Q: What does r2SCAN give for a Zr dopant on a Ga site in Ga₃AlP₄ (space group P-43m, No. 215) (an ordered alloy)?
A: The Bader charge of the Zr atom (defect charge +1) is 1.90 e, the Bader charge of the Zr atom (defect charge 0) is 1.69 e and the Bader charge of the Zr atom (defect charge -1) is 1.50 e.

Q: What does r2SCAN give for a Zr dopant on an Al site in InAlP₂ (space group P-4m2, No. 115)?
A: The Bader charge of the Zr atom (defect charge +1) is 1.90 e and the Bader charge of the Zr atom (defect charge -1) is 1.46 e.